Simulation summary

a (110)-oriented Ta₃Mn surface (P4/mmm) (8.8 Å thin film) was studied in MACE-MPA-0 (machine-learned potential), where its surface energy γ equals 2.37 J m-2.

Within r2SCAN, a (010)-oriented CoNiB surface (Fdd2) (4.6 Å thin film) is found to have an electronic density of states near the Fermi level (within about 0.2 eV) of 0.700 states/eV per atom, a spin polarization near the Fermi level of -23.32 % and a maximum spin magnetic moment on a single atom of 1.136 μ_B.

Gd-site Ce (Ce(Gd)) in anti-ThCr2Si2-type Gd₂BiO₂ (25% Ce-doped) was studied in r2SCAN (remark: doubtful), where its spin polarization near the Fermi level equals 46.16 %.

Within BEEF-vdW, Mg substituting for Co in CoPO4 (Pnma) (1 in 8) (remark: not the ground state; doubtful: the moment doesn't fit the electron count, so bands are partly filled on this k-mesh) is found to have a net spin magnetisation per cell of 23.4 μ_B and a maximum spin magnetic moment on a single atom of 2.881 μ_B.

Within HSEsol, a (10-10)-oriented Y₂MnGa₃ surface (P6₃/mmc) (9.5 Å thin film) is found to have an electronic density of states near the Fermi level (within about 0.2 eV) of 0.293 states/eV per atom, a spin polarization near the Fermi level of 28.67 % and a maximum spin magnetic moment on a single atom of 4.180 μ_B.

The (110) surface of PdAu2Sn4 (C2/m) (11.7 Å film) was studied in vdW-DF3-opt1 (remark: doubtful: it includes the strain energy of another functional's geometry), where its surface energy γ equals 0.91 J m-2.

Ti-site Ta (Ta(Ti)) (next to 2 Au, 6 Ga and 4 Ti) in Ti₆AuGa₅ (Immm) (on 1 of 18 sublattice sites) was studied in r2SCAN, where its electronic density of states near the Fermi level (within about 0.4 eV) equals 0.741 states/eV per atom.

Within HSE06, a (010)-oriented barium magnesium fluoride surface (Cmc2₁) (14.6 Å thin film) is found to have a ⟨dNN⟩ of 2.079 Å, an extent of the slab's atomic coordinates along the surface normal of 12.95 Å and a minimum interatomic distance of 1.928 Å.

Within PBEsol, ZrTiZn₄Al₁₀ (P-1) is found to have an electronic density of states near the Fermi level (within about 0.4 eV) of 0.348 states/eV per atom and an energy relative to the composition-weighted average of TiZn₂Al₅ and ZrZn₂Al₅ in their C2/m forms of 5.951 meV per atom.

Within r2SCAN, a (101)-oriented Hf₃Zn₂ surface (P4/mmm) (9.5 Å thin film) is found to have a ⟨dNN⟩ of 2.829 Å, an extent of the slab's atomic coordinates along the surface normal of 9.301 Å and a minimum interatomic distance of 2.761 Å.

Within MGGAC, a neutral C vacancy in Y2CI2 (P-3m1) (45-atom cell) is found to have a calculated largest energy gap near the Fermi level of 1.012 eV and a calculated E_gap (HOMO-LUMO) of 0.000 eV.

Within PBEsol+DMFT, In substituting for Al in MoCuAl2 (P4/mmm) (25% In) is found to have a maximum long-time d-shell magnetic moment in the paramagnetic phase of 0.316 μ_B and a maximum equal-time d-shell moment of 1.740 μ_B.

Within PBEsol, the (110) surface of Ca3MgAg2 (P4/mmm) (10.3 Å film) is found to have a calculated electronic band gap of 0.00 eV.

Pt-site Al (Al(Pt)) (site 4 of 4) in Fe₃Pt₅ (P2/m) (on 1 of 20 sublattice sites) was studied in r2SCAN (remark: doubtful: it includes the strain energy of another functional's geometry), where its ΔE_sub equals -0.91 eV.

NiRhF6 (R-3) was studied in PBEsol, where its calculated electronic band gap equals 0.00 eV.

Within PBEsol, a (100)-oriented BaGaSbF surface (P4/nmm) (9.6 Å thin film) is found to have a conduction band minimum below the vacuum level of 3.21 eV.

Within PET-OMat-S (machine-learned potential), Ti2ZnAl (P4/mmm) (remark: without LO-TO splitting) is found to have a highest Γ-point phonon frequency of 297 cm-1.

A film with its surfaces parallel to the (11-20) planes of NbRuCo (roughly 8 Å in thickness, outermost Co sites occupied by Ni) was studied in r2SCAN, where its calculated electronic band gap equals 0.00 eV.

Within PBEsol, Pb-site Si (Si(Pb)) in beta-lead dioxide (on 1 of 8 sublattice sites) is found to have a ΔE_sub of -4.09 eV.

In-site Cd (Cd(In)) in Y₃Rh₂AuIn₃ (P-62m) (11.1% Cd-doped) was studied in PBEsol, where its electronic density of states near the Fermi level (within about 0.4 eV) equals 0.631 states/eV per atom.

Within r2SCAN+D3(BJ), Sr-site K (K(Sr)) in strontium dialuminate (C2/c) (on 1 of 4 sublattice sites) is found to have a net spin magnetisation per cell of 1 μ_B and a maximum spin magnetic moment on a single atom of 0.445 μ_B.

MnFe3Co (Imm2) was studied in LDA (remark: doubtful), where its net spin moment equals 0.12 μB per atom.

Ni-site Fe (Fe(Ni)) in wolframite-type nickel molybdate (P2/c) (on 1 of 4 sublattice sites) was studied in PBEsol (remark: not the ground state), where its net spin magnetisation per cell equals 10 μ_B and its maximum spin magnetic moment on a single atom equals 3.580 μ_B.

Within HSE06, Ni substituting for Li in beta-LiPb (Pm-3m) (6.25% Ni) is found to have an electronic density of states near the Fermi level (within about 0.4 eV) of 0.322 states/eV per atom.